compound & case & method & remark & tungsten 4f7/2 electron binding energy below the Fermi level after calibration against a single experimental peak [eV] & W 4f7/2 binding energy shift relative to the substrate peak [eV] \\
\hline
bare W(110) & surface W atom (bonded to H and 10 W, and to C and Al of the adsorbate; 0.1 Å above the adsorbate-free surface's top heavy atom) beside reacted AlEt3 (split into C2H5Al (on W) and 2 × C2H5 (on W)), coverage 0.88 per nm² & RPBE ΔSCF on r2SCAN+rVV10 geometries & its lab check passed, but had no case like this; other products may be lower & 31.34 & -0.05 \\